Computed values

Crystal  System  Method  Remark  Result
5-layer stack of H-MoTe2 in AbA BcB CaC BcB CaC stacking  site order: bottom to top, uppercase = anion  rev-vdW-DF2  not checked against measurements; sensitive to the choice of valence shells  per-interface interlayer cohesive energy 22.83 meV/Å²
bilayer of GaSe-type GaInS2 (S-Ga-In-S from the bottom) sliding from AbbA BccB to AbbA CaaC stacking  site order: bottom to top, uppercase = anion  rev-vdW-DF2  not checked against measurements; this method probably binds layers somewhat too strongly  interlayer binding energy (in AbbA BccB stacking) 16.00 meV/Å²; sliding barrier (out of AbbA BccB stacking) 17.86 meV per unit cell; sliding barrier per area (out of AbbA BccB stacking) 1.479 meV/Å²; sliding barrier (out of AbbA CaaC stacking) 13.87 meV per unit cell
6L WSe2 (AbA/BcB/CaC/AbA/BcB/AbA)  site order: bottom to top, uppercase = anion  r2SCAN+rVV10  not checked against measurements  per-interface interlayer cohesive energy 21.93 meV/Å²
WS2 6-layer stack, stacking order AbA CaC AbA CaC AbA BcB (bottom to top)  site order: bottom to top, uppercase = anion  optB86b-vdW  not checked against measurements; this method probably binds layers somewhat too strongly  per-interface interlayer cohesive energy 25.13 meV/Å²
6-layer stack of BN in Ab Bc Ab Ca Ab Bc stacking  site order: bottom to top, uppercase = anion  optB86b-vdW  not checked against measurements; this method probably binds layers somewhat too strongly  per-interface interlayer cohesive energy 25.66 meV/Å²
bilayer of GaSe-type Ga2SeTe (Se-Ga-Ga-Te from the bottom) sliding from AbbA BccB to AbbA CaaC stacking  site order: bottom to top, uppercase = anion  optB86b-vdW  not checked against measurements; sensitive to the choice of valence shells  interlayer binding energy (in AbbA BccB stacking) 18.89 meV/Å²; sliding barrier (out of AbbA BccB stacking) 21.00 meV per unit cell; sliding barrier per area (out of AbbA BccB stacking) 1.566 meV/Å²; sliding barrier (out of AbbA CaaC stacking) 13.92 meV per unit cell; peak interlayer shear stress (out of AbbA BccB stacking) 333 MPa
antiparallel (AP) bilayer with MgCl2 above ZrS2 in the sliding transition from initial AbC AcB to final AbC BaC stacking  stacking written from the bottom layer up, anion sites capitalized, lattice mismatch fully accommodated by strain  LDA  not checked against measurements; the LDA lacks long-range dispersion  layer–layer binding energy per unit area, AbC AcB stacked 8.52 meV/Å²
1L H-MoTe2 on polar 1L Ga2S3 (α-In2Se3 type)  1×1 on 1×1 cells, the polar layer strained to fit, the polar layer's dipole away from H-MoTe2, which lies on its sixfold side  rev-vdW-DF2  not checked against measurements; sensitive to the choice of valence shells  interlayer E_bind 21.37 meV/Å²; interlayer distance between facing atomic planes 3.200 angstrom
monolayer PtSe2 on a polar monolayer of CuGaP2Se6  √3×√3 on 1×1 cells, rotated by 30°, the polar layer strained to fit, the polar layer's dipole away from PtSe2, which lies on its side without the Cu  r2SCAN+rVV10  not checked against measurements  interlayer E_bind 17.24 meV/Å²; interlayer distance between facing atomic planes 3.150 angstrom; electrostatic potential step ΔV (upper minus lower vacuum) -0.517 V; sheet density of electrons donated to PtSe2 by the polar layer 5.29 ×10¹² cm⁻²
a bilayer of MoSiGeN4 (N-Ge-N-Mo-N-Si-N from the bottom) on WSi2N4 sliding from AbBcBbA BcCaCcB to AbBcBbA CaAbAaC stacking  sites lettered from the bottom, anions in capitals, strained to a common lattice  LDA  not checked against measurements; the LDA lacks long-range dispersion  interlayer binding energy (in AbBcBbA BcCaCcB stacking) 9.99 meV/Å²
bilayer of GaSe-type Ga2SSe (S-Ga-Ga-Se from the bottom) on GaSe-type Ga2SSe (Se-Ga-Ga-S from the bottom) sliding from AbbA BaaB to AbbA CbbC stacking  site order: bottom to top, uppercase = anion  optB86b-vdW  not checked against measurements; sensitive to the choice of valence shells  interlayer binding energy (in AbbA CbbC stacking) 18.96 meV/Å²; sliding energy barrier out of the AbbA CbbC stacking 17.27 meV per unit cell; sliding barrier per area (out of AbbA CbbC stacking) 1.470 meV/Å²; sliding barrier per unit cell out of AbbA BaaB stacking 13.52 meV per unit cell; peak interlayer shear stress (out of AbbA CbbC stacking) 350 MPa